First-principles data

With DFT (r2SCAN), we obtain for an O atom (bonded to 1 In and 3 Zn; 2.64 Å from the defect) at an O vacancy with one H 2.6 Å away (charge +1; as H on metal; the missing O was bonded to 1 In and 3 Zn; the metals nearest to the vacant site are Zn at 2.4 Å, Zn at 2.6 Å, Zn at 2.7 Å, In at 2.9 Å and Zn at 3.1 Å) in In-Zn-O in the amorphous phase (In:Zn at. ratio 1:5) (remark: such values missed their lab check; a learned potential made the glass; includes a lasting rearrangement of the glass) a NQCC C_Q for ¹⁷O of -2.07 MHz and an asymmetry parameter η of the electric field gradient tensor of 0.31.